{"compound": "vanadium(IV) oxide(R)", "system": "(100) surface, slab thickness = 6.8 Å", "method": "CHGNet 0.3.0 (machine-learned potential)", "surface energy σ [J/m^2]": 0.51}
{"compound": "ZnMg2", "space_group": "I4/mmm", "system": "(101) surface, slab thickness = 6.2 Å", "method": "PBE", "surface energy σ [J/m^2]": 0.80}
{"compound": "MgAg2Al", "space_group": "Fm-3m", "system": "(110) surface, 9.2 Å film", "method": "PET-MAD-S 1.6 (machine-learned potential)", "surface energy σ [J/m^2]": 0.94}
{"compound": "V4TiSi3", "space_group": "I4/mcm", "system": "(101) surface, slab thickness = 8.5 Å", "method": "PET-OMAD-S (machine-learned potential)", "surface energy σ [J/m^2]": 2.32}
{"compound": "ZnSiSe3", "space_group": "R3c", "system": "(11-20) surface, slab thickness = 6.5 Å", "method": "PBE", "remark": "doubtful: the cells may differ in a second way, such as a distortion that only some of them made, so their differences needn't come from the stated change", "surface energy σ [J/m^2]": -0.01}
{"compound": "rock-salt SnSe", "space_group": "Fm-3m", "system": "(110) surface, 14.9 Å film", "method": "PET-OMat-S (machine-learned potential)", "surface energy σ [J/m^2]": 0.30}
{"compound": "ordered W0.5Mo0.5N", "space_group": "Pnnm", "system": "(100) surface, slab thickness = 7.3 Å", "method": "PBEsol", "remark": "doubtful: it includes the strain energy of another functional's geometry", "surface energy σ [J/m^2]": 2.47}
{"compound": "ordered In0.5Ga0.5P", "space_group": "P3m1", "system": "(11-20) surface, slab thickness = 6.0 Å", "method": "PBEsol", "surface energy σ [J/m^2]": 0.68}
{"compound": "Cd3MgSSe3", "space_group": "R3m", "system": "(11-20) surface, slab thickness = 10.6 Å", "method": "PBEsol", "surface energy σ [J/m^2]": 0.39}
{"compound": "Na4SnS4", "space_group": "P-421c", "system": "(001) surface, 14.0 Å film", "method": "PET-OMAD-S (machine-learned potential)", "surface energy σ [J/m^2]": 0.38}
{"compound": "MgPdO2", "space_group": "R-3m", "system": "(10-10) surface, 5.3 Å film", "method": "LDA", "remark": "doubtful: it includes the strain energy of another functional's geometry", "surface energy σ [J/m^2]": 1.16}
{"compound": "ordered W0.5Mo0.5", "space_group": "Cmmm", "system": "(010) surface, slab thickness = 9.0 Å", "method": "EAM (force field)", "surface energy σ [J/m^2]": 2.36}
{"compound": "In3PAsSb", "space_group": "Imm2", "system": "(010) surface, slab thickness = 8.9 Å", "method": "r²SCAN", "surface energy σ [J/m^2]": 0.51}
{"compound": "CuAl", "space_group": "R-3m", "system": "(11-20) surface, slab thickness = 8.3 Å", "method": "LDA", "remark": "doubtful: it includes the strain energy of another functional's geometry", "surface energy σ [J/m^2]": 1.42}
{"compound": "NiPtK4H4", "space_group": "P4/mmm", "system": "(110) surface, slab thickness = 8.5 Å", "method": "PBE", "remark": "doubtful: it includes the strain energy of another functional's geometry", "surface energy σ [J/m^2]": 0.20}
{"compound": "cubic columbium carbide", "system": "(001) surface, slab thickness = 4.5 Å", "method": "PBEsol", "remark": "doubtful: it includes the strain energy of another functional's geometry", "surface energy σ [J/m^2]": 1.85, "measured": "NbC (Fm-3m): mean surface energy = 2.35 J/m²"}